* In₂Al₃P₅ [#119]: DFT-LDA transverse speed of sound in a polycrystal 3.444 km/s, elastic Debye temperature 408.7 K
* Au2AsPO8 [C2]: r2SCAN meta-GGA formation energy -1.12 eV per atom
* Pb₆CdSTe₆ [#160], biaxial ε_∥ = +0.75%, (0001) plane: DFT-LDA theoretical band gap 0.51 eV
* Sc₂Te [#129]: AM05 elastic constant C33 60.37 GPa, elastic constant C44 47.35 GPa, Poisson's ratio (Hill average) 0.254, longitudinal speed of sound in a polycrystal 4.660 km/s, transverse speed of sound in a polycrystal 2.675 km/s, elastic Debye temperature 304.0 K